Simulation summary

With PBEsol ΔSCF on r²SCAN+rVV10 geometries, we obtain for a C atom (bonded to 3 H and C; one of 4 alike) of intact adsorbed Hf(OEt)4 on hydroxylated α-Al₂O₃(0001) (15.3 bridging OH/nm²) (adsorption density 0.73 nm⁻²) (remark: not checked against measurements) a core-level C 1s binding-energy shift (relative to C bonded to 3 H and C in gaseous Hf(OEt)4) of -0.83 eV.
With DFT (LDA), we obtain for the noncentrosymmetric orthorhombic Pca2₁ polymorph of Hf₀.₅Zr₀.₅O₂ ((001) layer strained biaxially by -3%, random alloy modelled by a single Hf₁₆Zr₁₆O₆₄ SQS, no domain walls, long axis as 1 and polarization direction as 3, fluorite taken as the nonpolar reference) (remark: not checked against measurements; functionals disagree widely) a piezoelectric stress constant e33 of -0.73 C m⁻².
With BEEF-vdW on rev-vdW-DF2 geometries, we obtain for an ordered monolayer of the alcohol C4H10O (R-OH → RO* + ½ H2, R = butyl) on adsorbate-free Ru(0001) surface (packing density 5.29 molecules/nm², 1 per supercell) (remark: this kind of calculation missed its lab check; such changes were mostly too negative) a WF shift vs. uncoated substrate of -2.04 eV.
Calculations on Y-substituted rutile TiO₂ (8-f.u. supercell, 2 Y_Ti, 1 oxygen vacancy) ((001) film held at 0% biaxial epitaxial strain, most favorable configuration found, Imm2 (No. 44)) with HSE06 on r²SCAN+rVV10 geometries (remark: not checked against measurements) yield a calculated band gap of 4.18 eV.
Calculations on Al(EtCp)(CH3)2 adsorbed on Al/Co-terminated CoAl(110) with optB88-vdW//rev-vdW-DF2 (remark: the same calculation in rev-vdW-DF2 missed its lab check on binding energies; some starts fell apart, so it may be short-lived) yield a Gibbs adsorption energy within the harmonic approximation at 200 °C and 10 Pa of -0.77 eV, a Gibbs adsorption energy within the harmonic approximation at 300 °C and 10 Pa of -0.42 eV and a Gibbs adsorption energy within the harmonic approximation at 400 °C and 10 Pa of -0.07 eV.
Calculations on the reaction O-H* + Ru(dmpd)2 → O-Ru(dmpd)* + Hdmpd (Ru(dmpd)2 = bis(2,4-dimethylpentadienyl)ruthenium) on beta-Si₃N₄ (0001) with 6.0 OH and 6.0 NH groups per nm² (at a gas pressure of 10 Pa, in a 1.50 nm² simulation cell) with transition-state theory on r²SCAN+rVV10 (remark: this method missed its lab check on sticking probabilities; a lower path may exist; the saddle may be that of another motion; the slab has a lower form) yield an activation energy of the reaction from the adsorbed state, from the local Arrhenius slope at 250 °C of 1.04 eV, a log10 A (s⁻¹), reaction from the adsorbed state, 250 °C of 12.9, a base-10 logarithm of the unimolecular rate constant from the adsorbed state in s⁻¹ at 250 °C of 2.9, a log10 kr (reverse reaction, kr in s⁻¹) at 250 °C of 8.1 and a lg of the reactive collision probability at the surface at 250 °C of -7.6.
Calculations on the band of the antisymmetric Si-F stretch of F bonded to Si (one mode per cell) on a-SiO₂ with an areal F density of 4.1 atoms nm⁻² (1.5 nm² surface cell) with DFT (PBEsol) (remark: one small patch, and a learned potential made the glass) yield an average length of the bonds undergoing the stretching vibration of 1.576 Å.
With rev-vdW-DF2, we obtain for Si(OEt)4 adsorbed on bare Pt(111) (molecularly adsorbed at 0.94 per nm²) (remark: the same calculation in r2SCAN+rVV10 missed its lab check) an adsorption energy, defined as E(adsorbate/surface) − E(surface) − E(free adsorbate) of -1.20 eV.
Calculations on one adsorbed Rh atom at a B-type step (triangular microfacet) of Rh(111) with an alternating Rh–Co step edge with transition-state theory on PBEsol (remark: the same calculation in r2SCAN+rVV10 missed its lab check on barriers; the added element's arrangement is assumed; the prefactor is assumed, and may be tenfold off) yield an exchange rate per path for step descent at 25 °C of 3.2e+09 s⁻¹, an exchange rate per path for step descent at 100 °C of 1.2e+10 s⁻¹ and an exchange rate per path for step descent at 250 °C of 5.4e+10 s⁻¹.
With DFT (r2SCAN), we obtain for O at a vacancy trap on the Hf sublattice of cubic hafnium mononitride in Fm-3m (O adjacent to 3 Hf and 4 N) (remark: not checked against measurements; a site further from the vacancy may bind it more) a binding energy of interstitial oxygen to the vacancy excluding ZPE (positive for attraction) of 0.06 eV and a binding energy Eb between the vacancy and the O interstitial (zero-point vibrations included, positive if binding is favourable) of 0.08 eV.
With DFT (LDA), we obtain for cubic zinc-blende AlN with 33.3% of the cations substituted by Er (unstressed, disorder represented by a single Al₃₂Er₁₆N₄₈ quasirandom cell) (remark: the same calculation in HSE06 missed its lab check; 4f levels left out) a calculated band gap (counting any defect levels) of 2.62 eV.
Calculations on the surface reaction W(C₂H₅)F₄_ads → W(C₂H₅)F₃_ads + F_ads on single-crystal W(110) with optB88-vdW//rev-vdW-DF2 (remark: this method puts whole depositions too far uphill) yield a ΔrE for separately adsorbed species of -0.49 eV.
Calculations on wz-Al₀.₇₅Sc₀.₂₅N with a cation-site Gd concentration of 16.7% (unstressed, disorder represented by a single Al₂₈Sc₁₂Gd₈N₄₈ quasirandom cell) with r²SCAN+rVV10 yield a longitudinal wave velocity along the c axis at constant electric displacement of 7.41 km s⁻¹.
With r²SCAN+rVV10, we obtain for a slab model of the tetragonal ZrO₂ (110) surface (P42/nmc, free-standing, 6 cation layers) (indexed with a = 3.6 Å, b = 3.6 Å, c = 5.2 Å, coverage of 1 H₂O per 26 Å² on each surface) (remark: not checked against measurements; it may have no barrier to the lower form; sensitive to the arrangement of H; only metastable) an interlayer relaxation between cation layers 1 and 2 relative to the bulk (numbered from the surface with the higher vacuum level) of 1.2 %, an interlayer relaxation between cation layers 2 and 3 relative to the bulk (numbered from the surface with the higher vacuum level) of 0.2 %, an interlayer relaxation between cation layers 3 and 4 relative to the bulk (numbered from the surface with the higher vacuum level) of 0.1 %, an interlayer relaxation between cation layers 4 and 5 relative to the bulk (numbered from the surface with the higher vacuum level) of 0.8 % and an interlayer relaxation between cation layers 5 and 6 relative to the bulk (numbered from the surface with the higher vacuum level) of -0.4 %.
With PBE0-D3(BJ), we obtain for the gas-phase reaction AlMeCl2(NH2Me) → AlMeCl2 + MeNH2 (remark: this method missed its lab check) a ΔH_diss(298 K) of the bond of 150.0 kJ mol⁻¹ and an entropy of reaction, ΔS_rxn (T = 298 K, P = 1 bar) of 157 J/(mol K).
Calculations on tetragonal P42/nmc Hf₀.₅Zr₀.₅O₂ co-doped with Al on 12.5% of cation sites and F on 6.25% of anion sites (unstressed, disorder represented by a single Hf₁₄Zr₁₄Al₄O₆₀F₄ quasirandom cell) with r²SCAN+rVV10 (remark: this method missed its lab check; the tetragonal cell is distorted, and is tetragonal only on average) yield a mean static dielectric constant at fixed strain of 35.0, a smallest principal static relative permittivity, strain-clamped of 18.2, a middle eigenvalue of the static dielectric tensor at fixed strain of 40.2 and a highest principal static relative permittivity at constant strain of 46.5.
With r²SCAN+rVV10, we obtain for the reaction Ge2H5* → GeH* + GeH4(g) (elimination from an adsorbed fragment; the group's GeH3 leaves with one of its own H atoms) at two bonded surface atoms (Ge-Ge2H5 and Ge-H) on H-covered Si(110) surface, apart from the reacting sites (1.25 nm² supercell) (remark: the saddle covers only part of the step) a ZPE correction to Ea of -0.06 eV.
Calculations on bulk Ge (Fd-3m) containing In_Ge defects at a site fraction of 0.463% (2.0×10²⁰ cm⁻³) (periodic array of neutral dopants, at the undoped r2SCAN lattice, conduction band edge taken at L) with DFT (r2SCAN) (remark: the same calculation in HSE06 missed its lab check) yield a change in m_opt with SOC relative to without SOC (undoped host, RBA, matched hole density) of 19 %.
With r²SCAN+rVV10, we obtain for Y/Nb co-substituted Pca2₁ ZrO₂ (Y on 12.5% of cation sites, Nb on 12.5% of cation sites) (unstressed, disorder represented by a single Zr₂₄Y₄Nb₄O₆₄ quasirandom cell) a CN_eff(O) of 3.3 and a mean O bond length of 2.135 Å.
With harmonic transition-state theory on optB88-vdW//rev-vdW-DF2, we obtain for the surface reaction Ir(CO)₃(ads) + AlH₃Cl(ads) → IrH(CO)₃(ads) + AlH₂Cl(ads) on Ir(111) (remark: the same calculation in rev-vdW-DF2 missed its lab check on barriers; a bond is so stretched that an adsorbate may be little more than its pieces; an earlier saddle may be higher) a log10 of the forward rate constant in site⁻¹ s⁻¹ at 200 °C and unit coverages of 9.6, a log10 of the forward rate constant in site⁻¹ s⁻¹ at 300 °C and unit coverages of 10.2, a log10 of the forward rate constant in site⁻¹ s⁻¹ at 400 °C and unit coverages of 10.6 and a log10 of the backward rate constant in site⁻¹ s⁻¹ at 300 °C and unit coverages of 11.9.
Calculations on the reaction Si-H + HF → Si-F + H2 of one molecule with one Si-H bond in Si₄₄N₆₂H₂₆ model of a-SiN:H with 20% hydrogen content (for one typical Si–H bond of length 1.49 Å, with Si bound to 1 H and 3 N and the departing H bound to 1 Si) with PBE0-D3(BJ) on r²SCAN+rVV10 geometries (remark: the glass is a bond-switching model) yield a calculated zone-centre energy gap of the cell prior to the molecule's arrival of 5.20 eV, a calculated HOMO–LUMO gap of the reactant-complex cell at Γ of 5.15 eV, a calculated E_LUMO − E_HOMO at Γ for the TS cell of 5.03 eV and a calculated supercell band gap at Γ in the product state of 5.19 eV.
Calculations on V_O filled by one H in amorphous InGaZnO₄ (cooling rate = 270 K/ps) (charge state q = +1, hydrogen forming 1.70 and 1.93 Å bonds to Zn and a bond of 2.04 Å to In, with its nearest O at 2.71 Å) with DFT (r2SCAN) (remark: a learned potential made the glass; this method's wavenumbers just missed their lab check) yield a highest harmonic vibrational frequency of H of 1389 cm⁻¹ and a Bader charge of the hydrogen atom of -0.47 e.
Calculations on a surface Co atom (bonded to 9 Co, and to Cl of the adsorbate; 0.1 Å above the adsorbate-free surface's top heavy atom; one of 7 alike) beside reacted Si2Cl6 (split into Cl3Si2 (on Co) and 3 × Cl (on Co)) on bare Co(0001) slab (adsorption density 1.19 nm⁻²) with RPBE ΔSCF on r²SCAN+rVV10 geometries (remark: its lab check passed, but had no case like this; other products may be lower; about the mean of a spin-split line) yield a Co 2p3/2 BE shift from the substrate signal of -0.28 eV.
Calculations on V_O near the a-Al₂O₃/a-In₃GaZn₂O₈ interface (1.4 Å from interface 2 in a-In₃GaZn₂O₈, coordinated by 1 Ga, 2 In and 1 Zn) with TASK (remark: one site in one model; the glass itself may hold the carrier; not converged with the cell's size; a lower structure may be missing; the same calculation in HSE06 missed its lab check) yield a defect level (+2/0) above EV of a-In₃GaZn₂O₈ of 1.35 eV.